thermal ALD of RuAl on Al-terminated RuAl(100) from Ru(C6H6)(chd), then Al(N(CH3)2)3, then H2, doses: 10 Pa for 2 s then 100 Pa for 10 s then 100 Pa for 10 s, with 5 s purges, chd: 1,3-cyclohexadiene by a mean-field microkinetic model on rev-vdW-DF2 (worse than guessing on published processes) (remark: this model missed its lab check; growth from the precursor alone may be false; the model has no sink for the precursor's carbon, so any that stays limits growth; some by-products' volatility is assumed; no growth of RuAl, with solid C favoured; that may be false, as this functional puts deposition too far uphill) => net per-cycle Al growth at 100 °C 0.00 atoms/nm², net per-cycle Ru growth at 100 °C 0.00 atoms/nm²
thermal ALD of CoAl on Al/Co-terminated CoAl(110) from Co(EtCp)2, then Al(CH3)2Cl, then H2, doses: 10 Pa for 2 s then 100 Pa for 10 s then 100 Pa for 10 s, with 5 s purges by a mean-field microkinetic model on rev-vdW-DF2 (worse than guessing on published processes) (remark: this model missed its lab check; the model has no sink for the precursor's carbon, so any that stays limits growth; no growth of CoAl; that may be false, as this functional puts deposition too far uphill) => net per-cycle Al growth at 300 °C 0.00 atoms/nm², net per-cycle Co growth at 300 °C 0.00 atoms/nm²
thermal ALD of NiAl on Al/Ni-terminated NiAl(110) from NiCl2, then Al(CH3)2Cl, then H2, doses: 10 Pa for 2 s then 100 Pa for 10 s then 100 Pa for 10 s, with 5 s purges by a mean-field microkinetic model on optB88-vdW//rev-vdW-DF2 (worse than guessing on published processes) (remark: this model missed its lab check; growth from the precursor alone may be false; self-limited growth, off the film's composition; the amount may depend on the film's assumed reach) => net per-cycle Al growth at 300 °C 2.1 atoms/nm², net per-cycle Ni growth at 300 °C 4.4 atoms/nm²
ABC-type thermal IrAl ALD on Al/Ir-terminated IrAl(110) (A: Ir(acac)3, B: AlI₃, C: H₂), doses: 10 Pa for 2 s then 100 Pa for 10 s then 100 Pa for 10 s, with 5 s purges, acac: acetylacetonate by a mean-field microkinetic model on r2SCAN+rVV10//rev-vdW-DF2 (worse than guessing on published processes) (remark: this model missed its lab check; the model has no sink for the precursor's carbon, so any that stays limits growth; no growth of IrAl; that may be false, as this functional puts deposition too far uphill; not yet steady) => net per-cycle Al growth at 300 °C 0.017 atoms/nm², net per-cycle Ir growth at 300 °C 0.017 atoms/nm², net per-cycle Al growth at 400 °C 0.022 atoms/nm², net per-cycle Ir growth at 400 °C 0.022 atoms/nm²
thermal ALD of Al3Ti on Al-terminated Al3Ti(110) from Ti(N(CH3)2)4, then Al(C2H5)3, doses: 10 Pa for 2 s then 100 Pa for 10 s, with 5 s purges by a mean-field microkinetic model on RPBE//rev-vdW-DF2 (worse than guessing on published processes) (remark: this model missed its lab check; the model has no sink for the precursor's carbon, so any that stays limits growth; saturation is unsure, as dense layers rebuild the surface; no growth of Al3Ti; that may be false, as this functional puts deposition too far uphill; not yet steady) => net per-cycle Al growth at 300 °C 0.035 atoms/nm², net per-cycle Ti growth at 300 °C 0.00 atoms/nm²
thermal ALD of RhAl on Al/Rh-terminated RhAl(110) from Rh(C2H4)2Cp, then Al(CH3)2Cl, then H2, doses: 10 Pa for 2 s then 100 Pa for 10 s then 100 Pa for 10 s, with 5 s purges by a mean-field microkinetic model on r2SCAN+rVV10//rev-vdW-DF2 (worse than guessing on published processes) (remark: this model missed its lab check; the model has no sink for the precursor's carbon, so any that stays limits growth; self-limited growth) => net per-cycle Al growth at 200 °C 0.89 atoms/nm², net per-cycle Rh growth at 200 °C 0.89 atoms/nm², net per-cycle Al growth at 300 °C 2.3 atoms/nm², net per-cycle Rh growth at 300 °C 2.3 atoms/nm², net per-cycle Al growth at 400 °C 1.8 atoms/nm², net per-cycle Rh growth at 400 °C 1.7 atoms/nm²
three-step thermal ALD of TiAl on the aluminum-terminated (110) surface of γ-TiAl with Ti(N(CH₃)₂)4, Al(CH₃)₂Cl and H₂ dosed in that order, doses: 10 Pa for 2 s then 100 Pa for 10 s then 100 Pa for 10 s, with 5 s purges by a mean-field microkinetic model on optB88-vdW//rev-vdW-DF2 (worse than guessing on published processes) (remark: this model missed its lab check; the model has no sink for the precursor's carbon, so any that stays limits growth; saturation is unsure, as dense layers rebuild the surface; no growth of TiAl, with solid TiC favoured; that may be false, as this functional puts deposition too far uphill) => net per-cycle Al growth at 200 °C 0.00 atoms/nm², net per-cycle Ti growth at 200 °C 0.00 atoms/nm²
thermal ALD of Al3Sc on Al/Sc-terminated Al3Sc(111) from Sc(MeCp)3, then AlCl3, then H2, doses: 10 Pa for 2 s then 100 Pa for 10 s then 100 Pa for 10 s, with 5 s purges by a mean-field microkinetic model on optB88-vdW//rev-vdW-DF2 (worse than guessing on published processes) (remark: this model missed its lab check; growth from the precursor alone may be false; the precursor already loosens a ligand as it lands; the model has no sink for the precursor's carbon, so any that stays limits growth; saturation is unsure, as dense layers rebuild the surface; etching, with solid C favoured; that may be false, as this functional puts deposition too far uphill; the amount may depend on the film's assumed reach; the precursor alone deposits more if its residues can form a compound) => net per-cycle Al growth at 400 °C -11 atoms/nm², net per-cycle Sc growth at 400 °C -3.8 atoms/nm²
three-pulse thermal ALD process for Al₃Ta with Ta(CH₃)₃Cl₂ first, AlCl₃ second and H₂ third on Al-terminated Al₃Ta(110), doses: 10 Pa for 2 s then 100 Pa for 10 s then 100 Pa for 10 s, with 5 s purges by a mean-field microkinetic model on rev-vdW-DF2 (worse than guessing on published processes) (remark: this model missed its lab check; growth from the precursor alone may be false; the model has no sink for the precursor's carbon, so any that stays limits growth; saturation is unsure, as dense layers rebuild the surface; no growth of Al3Ta; that may be false, as this functional puts deposition too far uphill) => net per-cycle Al growth at 100 °C 0.00 atoms/nm², net per-cycle Ta growth at 100 °C 0.00 atoms/nm²
thermal ALD of CuAl2 on Al-terminated θ-CuAl2(001) from [Cu(Me-amd)]2, then Al(CH3CH(CH2)CH3)3, doses: 10 Pa for 2 s then 100 Pa for 10 s, with 5 s purges, Me-amd: N,N'-dimethylacetamidinate by a mean-field microkinetic model on optB88-vdW//rev-vdW-DF2 (worse than guessing on published processes) (remark: this model missed its lab check; growth from the precursor alone may be false; the precursor already loosens a ligand as it lands; the model has no sink for the precursor's carbon, so any that stays limits growth; saturation is unsure, as dense layers rebuild the surface; no growth of CuAl2, with solid C favoured; that may be false, as this functional puts deposition too far uphill; the co-reactant alone keeps depositing its own metal; not yet steady) => net per-cycle Al growth at 200 °C 0.00 atoms/nm², net per-cycle Cu growth at 200 °C 0.076 atoms/nm²